Simulation summary

formula, symmetry, system, method, remark, integrated spin magnetization in the atom's Voronoi volume [electrons]
Hf1 O4 Si1, No. 141, "F atom occupying an O lattice site neighboring a La atom occupying a Hf lattice site, charge -1, spin 1/2, about Cs symmetry, nucleus: F with 1 Si at 1.85 Å, 1 Hf at 2.37 Å and 1 La at 2.42 Å, part of the defect, 1.85 Å from the atom with the most spin", HSE06, this charge is never the stable one, 0.000